First-principles data

| compound | symmetry | functional | remark | result |
|---|---|---|---|---|
| BaNi4O8 | R-3m | r2SCAN+U shifted to the HSE06 gap | - | ordinary refractive index at 589 nm 2.92; real part of the refractive index for E ∥ c at 589 nm 2.29 |
| NiInO3 | Pnma, orthorhombic | r2SCAN+U | - | In quadrupolar coupling magnitude 155 MHz; highest In NQR frequency 23.8 MHz |
| Ta4FeAs | P4/mcc, tetragonal | DFT (r2SCAN) | - | net magnetic moment μ 0.03 Bohr magnetons per atom |
| Fe2Pd5Pt5 | C2/m, monoclinic | DFT (r2SCAN) | metallic, and in good metals electrons carry most of the heat | B/G ratio 2.82; P-wave velocity V_P 4.58 km/s; transverse sound velocity 2.25 km/s; average speed of sound 2.52 km/s; Debye temperature θ_D 306 K; minimum lattice thermal conductivity 0.84 W m-1 K-1 |
| Na2C2 | I4_1/acd, tetragonal | DFT (r2SCAN) | - | energy offset between the first and second valence bands 0.07 eV |
| Cs2CoPd2Se4 | Fmmm | r2SCAN+rVV10 shifted to the HSE06 gap | - | calculated absorption edge offset above E_g 0.37 eV; energy at which direct absorption first reaches 10 per micrometre 2.27 eV; direct absorption coefficient at 589 nm 0.91 per μm; η_max of an ideal 0.5 μm thick solar cell (direct transitions only) 18.6 % |
| CaLaFeWO6 | P1, triclinic | r2SCAN+U | - | cell volume per atom 12.5 Å³ per atom |
| ErBe13 | Fm-3c | DFT (r2SCAN) | - | per-atom electron population of the occupied Er(5d) states 2.0; DOS-weighted average of E − E_F over occupied Er 5d states -2.57 eV |